[r2SCAN ΔSCF] a-InGaZnO4 model prepared by cooling at 270 K/ps, O atom (of a hydroxyl; neighbours Zn at 2.09 Å (which has 4 O), In at 2.18 Å (5 O), In at 2.23 Å (5 O); H at 1.027 Å; 1.03 Å from the defect) at interstitial H (charge +1; as a hydroxyl; nearest metals In at 2.4 Å, In at 2.6 Å, Zn at 2.8 Å, Zn at 2.8 Å and Ga at 2.8 Å) (remark: a learned potential made the glass; without the cell's charged background, about 0.2 eV higher per unit of positive charge): core-level O 1s binding-energy shift (relative to its element's mean in the defect-free film) = 1.27 eV
[r2SCAN+rVV10] bare (0001)-oriented Ru, band of the antisymmetric Mo-F stretch of F bonded to Mo and Ru (one mode per cell) at the reacting site after the step MoF6 → MoF5* + F*, 1.0 nm² surface cell (remark: such values missed their lab check in r2SCAN+rVV10; the product may have lower forms): harmonic wavenumber = 458 cm-1
[rev-vdW-DF2//r2SCAN+rVV10] hexafluorobutadiene adsorbed on Ge(100)-(2×1), with one H on each dimer atom, coverage 0.78 per nm², reacted: C4HF6 (with H from the surface, on Ge), 1 C-F bond opened and 1 C-F bond formed (remark: not checked against measurements; other products may be lower): reactive adsorption energy from the gas (negative if exothermic) = -2.15 eV
[RPBE//r2SCAN+rVV10] clean GaAs(001) beta2(2x4), reaction Zn(CH3)2(g) → ZnCH3* + CH3* (dissociative adsorption) at the two atoms of one dimer (bare As and bare As), top-layer dimer, 2.55 nm² cell (remark: r2SCAN+rVV10 missed its lab check on barriers; a lower path may exist): activation barrier (from the adsorbed state) = 1.39 eV, transition-state energy (relative to the separated reactants) = 1.70 eV, reverse barrier = 1.44 eV, overall barrier (largest rise from any state to a later one) = 1.70 eV
[r2SCAN+rVV10] low-density SiO2 glass, one N2 molecule, static geometry at the minimum-energy site of one simulation cell, centre 3.28 Å from the closest atom of the guest-free glass, closest contact N···O = 3.17 Å (remark: the glass is a bond-switching model): harmonic wavenumber of the guest with the glass held still (highest mode) = 2500 cm-1, harmonic wavenumber of the guest with the glass held still (2nd highest mode) = 100 cm-1, harmonic wavenumber of the guest with the glass held still (3rd highest mode) = 70 cm-1, harmonic wavenumber of the guest with the glass held still (4th highest mode) = 50 cm-1, harmonic wavenumber of the guest with the glass held still (5th highest mode) = 40 cm-1, harmonic wavenumber of the guest with the glass held still (6th highest mode) = 30 cm-1
[r2SCAN+rVV10] Si(100)-(2×1):Cl with one Cl per dimer atom, etch step (*Si)2(*SiCl)SiCl + CF2(g) → (*Si)(*SiCl)SiCl-CF2-*Si (CF2 inserting into the Si-Si back bond), cell area 1.18 nm² (remark: so low a frequency is only rough): lower bound on the transition state's imaginary frequency = 89 cm-1
[r2SCAN-D4//ωB97X-D3(BJ)] gaseous SbH2(NEtMe), name: (ethylmethylamido)dihydridoantimony (remark: not checked against measurements; the ion is at best metastable): adiabatic ionization energy = 7.24 eV, adiabatic electron affinity = -0.03 eV, anion vertical detachment energy = 1.04 eV
[HSE06 (relaxed in HSE06)] F on O's site in amorphous In-Zn oxide (In:Zn = 1:1), at an O site originally bonded to Zn at 1.96 Å, In at 2.09 Å, In at 2.14 Å, Zn at 2.22 Å (remark: a learned potential made the glass; not checked against measurements; one site in one model; includes a lasting rearrangement of the glass): transition level below conduction band (+1/-1) = -1.24 eV
[r2SCAN-D4//ωB97X-D3(BJ)] gas-phase formation of Nb(C2H5)Cl4 and Zn(C2H5)Cl from NbCl5 and Zn(C2H5)2 via ligand exchange (remark: not checked against measurements): reaction enthalpy at 298 K = -50.3 kJ/mol
[PBE0-D3(BJ)//ωB97X-D3(BJ)] product complex of the gas-phase reaction SiCl3(CH2CH2CH3) + Si(OH)3(Si(OH)3) → Si(OH)3(SiCl2(CH2CH2CH3)) + SiCl(OH)3, singlet; second reactant: a molecular model of an oxygen vacancy, which is an Si-Si bond; surface modeled: silica (remark: not checked against measurements): enthalpy at 298 K relative to the separated reactants = -70.8 kJ/mol
[ωB97M-V//r2SCAN+rVV10] SiMe3(NHSiMe3) adsorbed on amorphous Si3N4 with 4.3 NH2 and 4.3 NH per nm², adsorbed as the whole molecule, 0.86 per square nanometre (remark: not checked against measurements; one small patch, and a learned potential made the glass; the surface is metastable, as it has a lower form): adsorption energy (negative if bound) = -0.94 eV
[r2SCAN+rVV10] initially bare Mo(110), after adsorbing 1.2 S per nm², removal of one surface atom as Mo(g), 0.84 nm² cell (remark: not checked against measurements; an upper bound): removal energy (at the easiest site found, with any ligands taken from the surface) = 7.37 eV
[r2SCAN on HSE06 geometries] 3C-SiC in F-43m, interstitial N, 3C polytype, charge 0, spin 1/2, about C2v symmetry, nucleus: C with 1 N at 1.38 Å and 2 Si at 1.79 Å, with the most spin: net spin on the atom (in its Voronoi cell) = 0.677 electrons
[HSE06 ΔSCF on r2SCAN+rVV10 geometries] hydroxylated w-ZnO(0001) with a bridging OH coverage of 5.6 nm⁻², surface Zn atom (bonded to 4 O; 1.4 Å below the surface's top heavy atom; one of 6 alike) (remark: the slab has an unscreened polarization field; the slab's own field lowers the top's lines by roughly 0.2 eV against the substrate's): core-level Zn 2p3/2 binding-energy shift (relative to the substrate's own line) = 0.39 eV
[ωB97M-V//ωB97X-D3(BJ)] gas-phase oxidative addition Rh(EtCp) + HCl → RhH(EtCp)Cl (remark: this method missed its lab check on transition metals' reaction enthalpies): reaction enthalpy at 298 K = -187.4 kJ/mol, Gibbs energy of reaction at 100 °C and 1 bar = -127.3 kJ/mol, Gibbs energy of reaction at 200 °C and 1 bar = -110.7 kJ/mol, Gibbs energy of reaction at 300 °C and 1 bar = -94.2 kJ/mol, Gibbs energy of reaction at 400 °C and 1 bar = -77.7 kJ/mol
[HSE06 on r2SCAN+rVV10 geometries] bilayer van der Waals heterostructure of SnS2 on HfS2 in the antiparallel AbC AcB configuration, stacking written from the bottom layer up, anion sites capitalized, lattice mismatch fully accommodated by strain (remark: not checked against measurements): valence band maximum relative to the vacuum above (at Γ) = -7.059 eV, share of the valence band maximum on layer 1 from the bottom = 99 %, share of the valence band maximum on layer 2 from the bottom = 1 %, conduction band minimum relative to the vacuum above (at M) = -4.936 eV, share of the conduction band minimum on layer 1 from the bottom = 12 %, share of the conduction band minimum on layer 2 from the bottom = 88 %